Calculated properties

Crystal; System; Theory; Remark; Result
4H-silicon carbide; vacancy–sulfur complex (v_C–S_C), 4H polytype, charge +1, spin 1/2, on the hexagonal site of C and the quasi-cubic site of C, about Cs symmetry, nucleus: C with 4 Si at 1.85 to 1.89 Å, 1.89 Å from the atom with the most spin, mean of 2 alike; PBEsol on HSE06 geometries; -; "isotropic HFCC for ¹³C 5.34 MHz; dipolar ¹³C hyperfine coupling constant T (A∥ = a_iso + 2T) 1.89 MHz; atomic spin population (Voronoi partitioning) 0.018 electrons"
diamond (carbon); substitutional osmium atom (Os_C), charge +1, spin 1/2, about D2d symmetry, nucleus: C with 4 C at 1.53 to 1.55 Å, 3.93 Å from the atom with the most spin, mean of 4 alike; r2SCAN on HSE06 geometries; "another electronic state than HSE06's; in a test radical the isotropic part was over 25% off the all-electron value"; "isotropic HFCC for ¹³C -0.66 MHz; dipolar ¹³C hyperfine coupling constant T (A∥ = a_iso + 2T) 0.21 MHz"